F dopant at the O site of amorphous In-Zn-O with cation ratio In:Zn = 1:2, at an O site originally bonded to Zn at 1.93 Å, Zn at 2.07 Å, Zn at 2.07 Å, Zn at 2.15 Å, Zn at 2.16 Å
functional: HSE06 (relaxed in HSE06)
remark: a learned potential made the glass; not checked against measurements; one site in one model
Fermi level, counted upwards from the conduction band minimum, at which the ion takes two electrons and parts into a neutral O vacancy and a distant ion (charge +1): 0.81 eV

F on O's site in amorphous InGaZnO4, at an O site originally bonded to Zn at 1.97 Å, Ga at 2.01 Å, In at 2.11 Å, In at 2.54 Å
functional: DFT (r2SCAN)
remark: a learned potential made the glass; not checked against measurements; one site in one model
Fermi level, counted upwards from the conduction band minimum, at which the ion takes two electrons and parts into a neutral O vacancy and a distant ion (charge +1): 0.72 eV

F occupying the oxygen site in a-In2O3, at an O site originally bonded to In at 2.12 Å, In at 2.13 Å, In at 2.26 Å, In at 2.36 Å
functional: DD-PBE0
remark: a learned potential made the glass; not checked against measurements; one site in one model
Fermi level, counted upwards from the conduction band minimum, at which the ion takes two electrons and parts into a neutral O vacancy and a distant ion (charge +1): 0.41 eV

Cl on O's site in amorphous In-Ga-Zn oxide (In:Ga:Zn = 2:3:1), at an O site originally bonded to Ga at 1.86 Å, Zn at 2.05 Å, In at 2.10 Å, In at 2.30 Å
functional: DFT (r2SCAN)
remark: a learned potential made the glass; not checked against measurements; one site in one model
Fermi level, counted upwards from the conduction band minimum, at which the ion takes two electrons and parts into a neutral O vacancy and a distant ion (charge +1): 0.25 eV

Cl on O's site in amorphous Ga-Zn oxide (Ga:Zn = 2:1), at an O site originally bonded to Ga at 1.85 Å, Ga at 2.03 Å, Zn at 2.12 Å, Zn at 2.15 Å
functional: hybrid DFT (HSE06)
remark: a learned potential made the glass; not checked against measurements; one site in one model
Fermi level, counted upwards from the conduction band minimum, at which the ion takes two electrons and parts into a neutral O vacancy and a distant ion (charge +1): 0.37 eV

F dopant at the O site of amorphous Ga-Zn-O with cation ratio Ga:Zn = 1:1, at an O site originally bonded to Ga at 1.84 Å, Ga at 1.89 Å, Zn at 1.91 Å
functional: HSE06 (relaxed in HSE06)
remark: a learned potential made the glass; not checked against measurements; one site in one model; includes a lasting rearrangement of the glass
Fermi level, counted upwards from the conduction band minimum, at which the ion takes two electrons and parts into a neutral O vacancy and a distant ion (charge +1): 0.01 eV

Cl dopant at the O site of amorphous In-Ga-O with cation ratio In:Ga = 3:1, at an O site originally bonded to Ga at 1.81 Å, Ga at 1.99 Å, In at 2.10 Å
functional: hybrid DFT (HSE06)
remark: a learned potential made the glass; not checked against measurements; one site in one model
Fermi level, counted upwards from the conduction band minimum, at which the ion takes two electrons and parts into a neutral O vacancy and a distant ion (charge +1): 0.54 eV

F dopant at the O site of amorphous In-Zn-O with cation ratio In:Zn = 1:5, at an O site originally bonded to Zn at 2.00 Å, Zn at 2.11 Å, In at 2.15 Å, In at 2.21 Å
functional: DD-PBE0
remark: a learned potential made the glass; not checked against measurements; one site in one model
Fermi level, counted upwards from the conduction band minimum, at which the ion takes two electrons and parts into a neutral O vacancy and a distant ion (charge +1): 0.36 eV

Cl on O's site in amorphous In-Ga-Zn oxide (In:Ga:Zn = 1:3:2), at an O site originally bonded to Ga at 1.82 Å, Ga at 1.88 Å, Zn at 1.94 Å
functional: hybrid DFT (HSE06)
remark: a learned potential made the glass; not checked against measurements; one site in one model
Fermi level, counted upwards from the conduction band minimum, at which the ion takes two electrons and parts into a neutral O vacancy and a distant ion (charge +1): 0.10 eV

F_O in amorphous In-Ga-Zn-O (In:Ga:Zn = 2:1:3), at an O site originally bonded to Zn at 1.88 Å, Zn at 1.92 Å, In at 2.04 Å
functional: DFT (r2SCAN)
remark: a learned potential made the glass; not checked against measurements; one site in one model; includes a lasting rearrangement of the glass
Fermi level, counted upwards from the conduction band minimum, at which the ion takes two electrons and parts into a neutral O vacancy and a distant ion (charge +1): 0.88 eV

Cl_O in amorphous In-Ga-Zn-O (In:Ga:Zn = 1:4:1), mean over sites
functional: hybrid DFT (HSE06)
remark: a learned potential made the glass; not checked against measurements; the sites that gave a value needn't be typical; some of the neutral vacancies are shallow in r2SCAN, and may ionise in a larger cell
Fermi level, counted upwards from the conduction band minimum, at which the ion takes two electrons and parts into a neutral O vacancy and a distant ion (charge +1): 0.30 eV

F dopant at the O site of amorphous In-Ga-O with cation ratio In:Ga = 1:2, mean over 3 sites with 3 Ga around the replaced O
functional: hybrid DFT (HSE06)
remark: a learned potential made the glass; not checked against measurements
Fermi level, counted upwards from the conduction band minimum, at which the ion takes two electrons and parts into a neutral O vacancy and a distant ion (charge +1): 0.72 eV

F_O in amorphous In-Ga-Zn-O (In:Ga:Zn = 1:3:6), at an O site originally bonded to In at 2.12 Å, Zn at 2.15 Å, In at 2.29 Å, In at 2.41 Å
functional: DFT (r2SCAN)
remark: a learned potential made the glass; not checked against measurements; one site in one model
Fermi level, counted upwards from the conduction band minimum, at which the ion takes two electrons and parts into a neutral O vacancy and a distant ion (charge +1): 0.65 eV

Cl dopant at the O site of amorphous In-Ga-O with cation ratio In:Ga = 1:5, mean over sites
functional: hybrid DFT (HSE06)
remark: a learned potential made the glass; not checked against measurements; the sites that gave a value needn't be typical
Fermi level, counted upwards from the conduction band minimum, at which the ion takes two electrons and parts into a neutral O vacancy and a distant ion (charge +1): 0.47 eV

F dopant at the O site of amorphous In-Zn-O with cation ratio In:Zn = 2:1, mean over sites
functional: DFT (r2SCAN)
remark: a learned potential made the glass; not checked against measurements; the sites that gave a value needn't be typical; some of the neutral vacancies are shallow in r2SCAN, and may ionise in a larger cell
Fermi level, counted upwards from the conduction band minimum, at which the ion takes two electrons and parts into a neutral O vacancy and a distant ion (charge +1): 1.04 eV

Cl on O's site in amorphous In-Ga-Zn oxide (In:Ga:Zn = 5:1:6), at an O site originally bonded to Zn at 1.94 Å, Zn at 1.97 Å, Zn at 2.03 Å, In at 2.10 Å
functional: DFT (r2SCAN)
remark: a learned potential made the glass; not checked against measurements; one site in one model; includes a lasting rearrangement of the glass
Fermi level, counted upwards from the conduction band minimum, at which the ion takes two electrons and parts into a neutral O vacancy and a distant ion (charge +1): 1.28 eV